Relaxed structures from a DFT study of HCO adsorbed on Ru(0001) precovered with 11.8 O per nm²

They can include metastable forms and reference structures, such as a clean host or a free molecule. Learned potentials proposed many of the starting structures, and made any amorphous part.

A slab (CHO13Ru64), relaxed in rev-vdW-DF2 with the first 32 atoms held:
79
Lattice="10.8425 0 0 -5.4212 9.3898 0 0 0 22.5" pbc="T T F"
Ru 0 1.565 6
Ru 2.711 1.565 6
Ru 5.421 1.565 6
Ru 8.132 1.565 6
Ru -1.355 3.912 6
Ru 1.355 3.912 6
Ru 4.066 3.912 6
Ru 6.777 3.912 6
Ru -2.711 6.26 6
Ru 0 6.26 6
Ru 2.711 6.26 6
Ru 5.421 6.26 6
Ru -4.066 8.607 6
Ru -1.355 8.607 6
Ru 1.355 8.607 6
Ru 4.066 8.607 6
Ru 1.355 0.783 8.138
Ru 4.066 0.783 8.138
Ru 6.777 0.783 8.138
Ru 9.487 0.783 8.138
Ru 0 3.13 8.138
Ru 2.711 3.13 8.138
Ru 5.421 3.13 8.138
Ru 8.132 3.13 8.138
Ru -1.355 5.477 8.138
Ru 1.355 5.477 8.138
Ru 4.066 5.477 8.138
Ru 6.777 5.477 8.138
Ru -2.711 7.825 8.138
Ru 0 7.825 8.138
Ru 2.711 7.825 8.138
Ru 5.421 7.825 8.138
Ru -0.006 1.568 10.248
Ru 8.129 1.566 10.247
Ru 1.351 3.915 10.249
Ru 4.061 3.914 10.245
Ru -2.717 6.261 10.249
Ru -0.006 6.263 10.248
Ru -4.072 8.606 10.247
Ru 1.351 8.607 10.248
Ru 2.687 1.572 10.275
Ru 5.433 1.57 10.275
Ru -1.363 3.918 10.31
Ru 6.772 3.919 10.252
Ru 2.702 6.264 10.285
Ru 5.425 6.262 10.286
Ru -1.358 8.575 10.29
Ru 4.063 8.604 10.295
Ru 4.062 0.807 12.309
Ru 1.392 0.799 12.408
Ru 6.736 0.796 12.406
Ru -0.01 3.139 12.403
Ru 2.725 3.081 12.398
Ru 5.402 3.079 12.399
Ru 8.135 3.138 12.404
Ru -1.358 5.464 12.418
Ru 9.484 0.812 12.47
Ru 1.334 5.462 12.473
Ru 4.067 5.466 12.501
Ru 6.792 5.464 12.476
Ru 2.692 7.834 12.503
Ru 5.436 7.831 12.504
Ru -2.677 7.868 12.519
Ru -0.032 7.866 12.517
O 1.351 3.845 13.649
O 0.036 1.62 13.654
O 8.09 1.619 13.656
O 4.064 3.771 13.676
O 6.777 3.845 13.65
O -2.673 6.215 13.693
O -0.04 6.213 13.691
O 2.686 6.242 13.694
O 5.442 6.244 13.699
O 4.066 8.637 13.687
O -4.031 8.692 13.707
O 1.318 8.691 13.71
C -1.355 8.533 14.102
O 4.067 0.396 14.342
H -1.353 7.831 14.958

A slab (CHO13Ru64), relaxed in rev-vdW-DF2 with the first 32 atoms held:
79
Lattice="10.8425 0 0 -5.4212 9.3898 0 0 0 22.5" pbc="T T F"
Ru 0 1.565 6
Ru 2.711 1.565 6
Ru 5.421 1.565 6
Ru 8.132 1.565 6
Ru -1.355 3.912 6
Ru 1.355 3.912 6
Ru 4.066 3.912 6
Ru 6.777 3.912 6
Ru -2.711 6.26 6
Ru 0 6.26 6
Ru 2.711 6.26 6
Ru 5.421 6.26 6
Ru -4.066 8.607 6
Ru -1.355 8.607 6
Ru 1.355 8.607 6
Ru 4.066 8.607 6
Ru 1.355 0.783 8.138
Ru 4.066 0.783 8.138
Ru 6.777 0.783 8.138
Ru 9.487 0.783 8.138
Ru 0 3.13 8.138
Ru 2.711 3.13 8.138
Ru 5.421 3.13 8.138
Ru 8.132 3.13 8.138
Ru -1.355 5.477 8.138
Ru 1.355 5.477 8.138
Ru 4.066 5.477 8.138
Ru 6.777 5.477 8.138
Ru -2.711 7.825 8.138
Ru 0 7.825 8.138
Ru 2.711 7.825 8.138
Ru 5.421 7.825 8.138
Ru 4.068 3.904 10.231
Ru 6.772 3.905 10.248
Ru -2.702 6.269 10.25
Ru -4.059 8.606 10.233
Ru -0.005 1.573 10.267
Ru 2.687 1.575 10.273
Ru 5.433 1.58 10.273
Ru 8.124 1.572 10.26
Ru -1.36 3.913 10.286
Ru 1.35 3.91 10.27
Ru -0.015 6.262 10.259
Ru 2.698 6.27 10.267
Ru 5.418 6.264 10.314
Ru -1.361 8.578 10.284
Ru 1.352 8.605 10.251
Ru 4.055 8.612 10.275
Ru 4.062 0.811 12.308
Ru 1.384 0.795 12.416
Ru 6.734 0.802 12.417
Ru 2.722 3.09 12.408
Ru 5.405 3.112 12.394
Ru 4.088 5.487 12.418
Ru 6.744 5.5 12.404
Ru 5.432 7.8 12.423
Ru 9.482 0.789 12.502
Ru 0.024 3.117 12.477
Ru 8.099 3.121 12.476
Ru -1.364 5.498 12.49
Ru 1.357 5.478 12.504
Ru 2.724 7.817 12.482
Ru -2.705 7.857 12.493
Ru -0.046 7.865 12.519
O 4.078 3.847 13.644
O 0.068 1.559 13.684
O 8.043 1.563 13.692
O -1.363 3.903 13.671
O 1.411 3.852 13.679
O 6.693 3.93 13.652
O 2.777 6.246 13.689
O -2.794 6.266 13.691
O -0.004 6.276 13.723
O -4.074 8.638 13.676
O 4.108 8.561 13.68
O 1.331 8.673 13.683
C -1.368 8.534 14.094
O 4.042 0.395 14.342
H -1.392 7.828 14.946

A slab (CHO13Ru64), relaxed in rev-vdW-DF2 with the first 32 atoms held:
79
Lattice="10.8425 0 0 -5.4212 9.3898 0 0 0 22.5" pbc="T T F"
Ru 0 1.565 6
Ru 2.711 1.565 6
Ru 5.421 1.565 6
Ru 8.132 1.565 6
Ru -1.355 3.912 6
Ru 1.355 3.912 6
Ru 4.066 3.912 6
Ru 6.777 3.912 6
Ru -2.711 6.26 6
Ru 0 6.26 6
Ru 2.711 6.26 6
Ru 5.421 6.26 6
Ru -4.066 8.607 6
Ru -1.355 8.607 6
Ru 1.355 8.607 6
Ru 4.066 8.607 6
Ru 1.355 0.783 8.138
Ru 4.066 0.783 8.138
Ru 6.777 0.783 8.138
Ru 9.487 0.783 8.138
Ru 0 3.13 8.138
Ru 2.711 3.13 8.138
Ru 5.421 3.13 8.138
Ru 8.132 3.13 8.138
Ru -1.355 5.477 8.138
Ru 1.355 5.477 8.138
Ru 4.066 5.477 8.138
Ru 6.777 5.477 8.138
Ru -2.711 7.825 8.138
Ru 0 7.825 8.138
Ru 2.711 7.825 8.138
Ru 5.421 7.825 8.138
Ru -1.379 3.919 10.242
Ru 4.082 3.917 10.217
Ru 2.719 6.262 10.245
Ru 0.005 1.56 10.291
Ru 2.696 1.563 10.285
Ru 5.415 1.582 10.267
Ru 8.127 1.583 10.266
Ru 1.355 3.903 10.273
Ru 6.77 3.898 10.267
Ru -2.707 6.268 10.263
Ru -0.021 6.258 10.258
Ru 5.408 6.258 10.306
Ru -4.06 8.596 10.254
Ru -1.371 8.598 10.269
Ru 1.355 8.607 10.293
Ru 4.056 8.603 10.251
Ru 4.053 0.792 12.413
Ru 9.49 0.795 12.419
Ru 0.067 3.111 12.409
Ru 2.639 3.119 12.415
Ru 1.35 5.477 12.392
Ru 4.065 5.469 12.414
Ru 6.745 5.491 12.414
Ru 5.4 7.804 12.39
Ru 1.347 0.845 12.477
Ru 6.774 0.802 12.492
Ru 5.378 3.141 12.475
Ru 8.16 3.117 12.492
Ru -1.33 5.46 12.482
Ru -2.722 7.814 12.453
Ru -0.009 7.82 12.489
Ru 2.74 7.809 12.466
O -4.113 8.59 13.606
O 5.344 1.579 13.686
O 8.193 1.559 13.704
O -1.267 3.862 13.681
O 3.989 3.919 13.666
O 6.739 3.966 13.667
O -2.773 6.248 13.67
O 0.043 6.208 13.694
O 2.73 6.203 13.662
O 1.37 8.602 13.668
O 4.129 8.61 13.664
O -1.408 8.657 13.673
C 1.365 2.848 14.094
O 1.361 1.611 14.435
H 1.359 3.601 14.905

A slab (CHO13Ru64), relaxed in rev-vdW-DF2 with the first 32 atoms held:
79
Lattice="10.8425 0 0 -5.4212 9.3898 0 0 0 22.5" pbc="T T F"
Ru 0 1.565 6
Ru 2.711 1.565 6
Ru 5.421 1.565 6
Ru 8.132 1.565 6
Ru -1.355 3.912 6
Ru 1.355 3.912 6
Ru 4.066 3.912 6
Ru 6.777 3.912 6
Ru -2.711 6.26 6
Ru 0 6.26 6
Ru 2.711 6.26 6
Ru 5.421 6.26 6
Ru -4.066 8.607 6
Ru -1.355 8.607 6
Ru 1.355 8.607 6
Ru 4.066 8.607 6
Ru 1.355 0.783 8.138
Ru 4.066 0.783 8.138
Ru 6.777 0.783 8.138
Ru 9.487 0.783 8.138
Ru 0 3.13 8.138
Ru 2.711 3.13 8.138
Ru 5.421 3.13 8.138
Ru 8.132 3.13 8.138
Ru -1.355 5.477 8.138
Ru 1.355 5.477 8.138
Ru 4.066 5.477 8.138
Ru 6.777 5.477 8.138
Ru -2.711 7.825 8.138
Ru 0 7.825 8.138
Ru 2.711 7.825 8.138
Ru 5.421 7.825 8.138
Ru 6.786 3.9 10.244
Ru -0.013 6.267 10.243
Ru -4.073 8.609 10.235
Ru -0.005 1.573 10.258
Ru 2.688 1.573 10.274
Ru 5.435 1.573 10.269
Ru 8.12 1.58 10.261
Ru -1.366 3.905 10.266
Ru 1.352 3.905 10.269
Ru 4.065 3.914 10.253
Ru -2.705 6.267 10.289
Ru 2.708 6.263 10.284
Ru 5.413 6.271 10.269
Ru -1.348 8.582 10.265
Ru 1.349 8.604 10.252
Ru 4.066 8.598 10.297
Ru 4.063 0.801 12.305
Ru 1.384 0.807 12.416
Ru 6.73 0.796 12.405
Ru 2.724 3.072 12.406
Ru 5.407 3.084 12.409
Ru -1.375 5.523 12.409
Ru 6.799 5.489 12.418
Ru -2.682 7.84 12.437
Ru 9.485 0.788 12.489
Ru 0.017 3.117 12.473
Ru 8.1 3.145 12.461
Ru 1.36 5.473 12.498
Ru 4.069 5.474 12.512
Ru -0.068 7.841 12.499
Ru 2.696 7.827 12.505
Ru 5.455 7.814 12.481
O -1.388 3.973 13.648
O 0.056 1.559 13.689
O 8.053 1.575 13.665
O 1.406 3.846 13.669
O 4.066 3.772 13.669
O 6.739 3.918 13.654
O 5.509 6.25 13.694
O -0.061 6.254 13.702
O 2.702 6.259 13.721
O -3.993 8.64 13.672
O 4.081 8.609 13.686
O 1.286 8.678 13.684
C -1.422 8.443 14.08
O 4.003 0.307 14.327
H -1.407 7.744 14.938

A slab (CHO13Ru64), relaxed in rev-vdW-DF2 with the first 32 atoms held:
79
Lattice="10.8425 0 0 -5.4212 9.3898 0 0 0 22.5" pbc="T T F"
Ru 0 1.565 6
Ru 2.711 1.565 6
Ru 5.421 1.565 6
Ru 8.132 1.565 6
Ru -1.355 3.912 6
Ru 1.355 3.912 6
Ru 4.066 3.912 6
Ru 6.777 3.912 6
Ru -2.711 6.26 6
Ru 0 6.26 6
Ru 2.711 6.26 6
Ru 5.421 6.26 6
Ru -4.066 8.607 6
Ru -1.355 8.607 6
Ru 1.355 8.607 6
Ru 4.066 8.607 6
Ru 1.355 0.783 8.138
Ru 4.066 0.783 8.138
Ru 6.777 0.783 8.138
Ru 9.487 0.783 8.138
Ru 0 3.13 8.138
Ru 2.711 3.13 8.138
Ru 5.421 3.13 8.138
Ru 8.132 3.13 8.138
Ru -1.355 5.477 8.138
Ru 1.355 5.477 8.138
Ru 4.066 5.477 8.138
Ru 6.777 5.477 8.138
Ru -2.711 7.825 8.138
Ru 0 7.825 8.138
Ru 2.711 7.825 8.138
Ru 5.421 7.825 8.138
Ru 4.065 3.905 10.231
Ru 6.777 3.909 10.242
Ru -2.709 6.265 10.246
Ru -4.058 8.611 10.234
Ru -0.009 1.571 10.271
Ru 2.703 1.568 10.272
Ru 5.419 1.574 10.27
Ru 8.13 1.571 10.266
Ru -1.359 3.913 10.292
Ru 1.344 3.913 10.266
Ru -0.008 6.261 10.265
Ru 2.699 6.265 10.273
Ru 5.415 6.262 10.322
Ru -1.365 8.605 10.273
Ru 1.35 8.611 10.253
Ru 4.054 8.614 10.274
Ru 1.399 0.784 12.417
Ru 4.067 0.779 12.381
Ru 6.721 0.793 12.42
Ru 2.725 3.092 12.405
Ru 5.404 3.119 12.387
Ru 4.091 5.478 12.43
Ru 6.746 5.491 12.403
Ru -2.708 7.844 12.399
Ru 5.42 7.8 12.425
Ru -0.04 7.863 12.416
Ru 9.483 0.78 12.513
Ru 0.027 3.112 12.478
Ru 8.097 3.119 12.48
Ru -1.364 5.508 12.479
Ru 1.353 5.477 12.504
Ru 2.728 7.812 12.484
O -4.019 8.616 13.647
O 0.08 1.549 13.685
O 8.035 1.553 13.694
O 1.41 3.849 13.68
O 4.08 3.839 13.656
O -1.36 3.912 13.667
O 6.696 3.926 13.658
O 2.772 6.241 13.689
O -2.767 6.312 13.657
O -0.035 6.343 13.688
O 4.106 8.559 13.695
O 1.266 8.657 13.66
C 4.026 0.835 14.484
H 4.069 1.866 14.92
O -1.458 9.244 15.165
